First-principles data

When KGe3TaO9 [P-6c2] is calculated with r²SCAN, the r2SCAN gap without the coupling is 4.39 eV.

We ran r²SCAN on TlPdF4 [C2/c] and found that its electron mass (along b) is 1.9 m_e, its electron mass (at 3° from c) is 1.9 m_e and its electron mass (at 3° from the normal to the bc plane) is 8.1 m_e.

We ran r²SCAN on CaCo4As12 [Im-3] and found that its states at the Fermi level per eV per atom of its element (Ca 3d) is 0.17, its states at the Fermi level per eV per atom of its element (Co 3d) is 0.55, its states at the Fermi level per eV per atom of its element (As 4s) is 0.067 and its states at the Fermi level per eV per atom of its element (As 4p) is 0.19.

We ran r²SCAN+rVV10 on CsCuCmS3 [Cmcm] and found that its calculated band gap with spin-orbit coupling is 0.00 eV.

We ran r²SCAN on LaAu2GaSi [P4/nmm] and found that its mean interband ε2 from 800 to 2500 nm is 23.

When VCoRhPt [Pmmm] is calculated with r²SCAN, the formation energy is -0.40 eV per atom.

We ran r²SCAN on Sr3Pd6Al2 [Im-3m] and found that its mean Bader charge (Sr) is 1.29 e, its mean Bader charge (Pd) is -1.05 e and its mean Bader charge (Al) is 1.29 e.

We ran r²SCAN on K2LiCdF6 [Fm-3m] and found that its volume is 14.0 Å³ per atom.

When LaMg8 [I4/mmm] is calculated with r²SCAN, the electrons per atom (filled shells, La 5d) is 3.7, the band centre from the Fermi level (filled shells, La 5d) is -1.21 eV, the electrons per atom (filled shells, La 4f) is 0.1 and the band centre from the Fermi level (filled shells, La 4f) is -1.00 eV.

We ran r²SCAN+rVV10 on Sr4PdBi2Sb2 [C2/m] and found that its states at the Fermi level per eV per atom of its element (Sr 4d) is 0.024, its states at the Fermi level per eV per atom of its element (Pd 4d) is 0.011, its states at the Fermi level per eV per atom of its element (Bi 6s) is 0.004, its states at the Fermi level per eV per atom of its element (Bi 6p) is 0.11, its states at the Fermi level per eV per atom of its element (Sb 5s) is 0.008 and its states at the Fermi level per eV per atom of its element (Sb 5p) is 0.040.

When Tl4CaPu3O12 [Im-3m] is calculated with r²SCAN+U, the other spins edge below the valence band top is 0.29 eV and the other spins edge above the conduction band bottom is 0.91 eV.

When Y7Al2Te2 [Imm2] is calculated with r²SCAN, the electrons per atom (filled shells, Y 4d) is 2.1, the band centre from the Fermi level (filled shells, Y 4d) is -1.68 eV, the electrons per atom (filled shells, Al 3p) is 2.6, the band centre from the Fermi level (filled shells, Al 3p) is -1.52 eV, the electrons per atom (filled shells, Te 5s) is 1.6 and the band centre from the Fermi level (filled shells, Te 5s) is -12.52 eV.